rev-vdW-DF2//r2SCAN+rVV10 gives the reaction Ru(cymene)(chd) → Ru(cymene)* + chd (Ru(cymene)(chd) = (1,3-cyclohexadiene)(p-cymene)ruthenium) on amorphous Al2O3 with 7.2 OH per 100 Å² of surface (1.11 nm² cell) (remark: not checked against measurements; one patch of a glass that a learned potential made; the adsorbed product is no minimum; the slab has a lower form) a final-state energy with products adsorbed, relative to reactants at infinite separation of 1.75 eV. r2SCAN+rVV10 gives the reaction GaCl2* → GaCl* + Cl* (decomposition of an adsorbed fragment; the group's Cl moves to a surface Si atom that is three or more bonds from its site, and its Ga atom bonds to a surface Si atom that is two bonds from its site) at the two atoms of one dimer (Si-GaCl2 and Si-Cl) on clean Si(001)-(2×1) apart from the reaction site (2.36 nm² cell) (remark: not checked against measurements; the reference surface isn't in its lowest form) a ΔE_rxn, product at the best site found of -1.11 eV. rev-vdW-DF2 predicts that the reaction (EtCp)* + O* → cyclo[C(CHCH3)CHCHCHCH]* + OH* on Ru(10-11) (remark: not checked against measurements) has a ΔEr (each adsorbed species calculated separately) of -0.03 eV. rev-vdW-DF2//r2SCAN+rVV10 predicts that the reaction CH3* + H* → CH4(g) (recombinative desorption) at two bonded surface atoms (Ge-CH3 and Sn-H) on otherwise H-terminated Ge(110) (1.36 nm² cell) (remark: not checked against measurements; the surface rearranged as it relaxed) has a reaction energy with products at infinite separation of 0.16 eV, a ΔEr to the adsorbed product state, prior to desorption of 0.04 eV and an E_des of the gaseous product of 0.13 eV.